DFT results

CoCu (R3̄m)
functional: GGA-PBE
net moment: 0.78 μB per atom

perovskite potassium tantalate, +2.4% biaxial (111) strain at constant perpendicular cell length
functional: MACE-MPA-0 (machine-learned potential)
lowest optical phonon at the zone centre (negative if imaginary): -181.2 cm⁻¹

TiSi2-type titanium digermanide, -0.75% [010] uniaxial strain
functional: GGA-PBE
density of states within about 0.2 eV of the Fermi level: 0.351 states/eV per atom

TiNbO₄ (Cmmm)
functional: GGA-PBE
density of states within about 0.2 eV of the Fermi level: 0.567 states/eV per atom